Calculated properties

NiRe2O8 [P-3m1], 2D sheet, 1-layer; PBEsol+DMFT; maximum long-time d-shell magnetic moment in the paramagnetic phase: 1.818 μB; largest instantaneous d-shell magnetic moment: 1.880 μB
SrHfO3 [Cmcm], Rh on the Sr site (4-fold site), on 1 of 8 sublattice sites; hybrid DFT (HSE06); theoretical widest gap in the density of states around E_F: 3.011 eV; theoretical HOMO-LUMO energy gap ΔE_HL: 3.011 eV; total spin magnetic moment of the cell: 3 μB; highest spin magnetic moment among all atomic sites: 2.282 μB [experiment: undoped SrHfO3 (cubic perovskite, Pm-3m): band gap 6.1 eV]
BaMgS2 (010) surface [Pmmn], slab thickness = 12.5 Å; DFT-PBEsol; theoretical minimum direct band gap: 1.951 eV
Ba2HgSb2 [Cmc2_1]; HSEsol; theoretical minimum direct band gap: 0.489 eV; harmonic mean of the directional hole effective masses: 0.214 mₑ
Co3Pd (111) surface [Pm-3m], slab thickness = 6.2 Å; v2-sregTM; net spin moment: 1.45 μB/atom
Y2MnGa3 (10-10) surface [P6_3/mmc], slab thickness = 4.8 Å; HSEsol; theoretical band-gap energy: 0.00 eV
Ga2AlBAs4 (11-20) surface [R3m], slab thickness = 9.6 Å; DFT-PBEsol; specific surface energy: 0.57 J m⁻²
Mn2Co3Al (010) surface [Cmmm], slab thickness = 11.9 Å; DFT-PBEsol; ⟨d_NN⟩: 2.414 Å; slab thickness between the outermost nuclei: 9.871 Å; shortest nearest-neighbor distance: 2.405 Å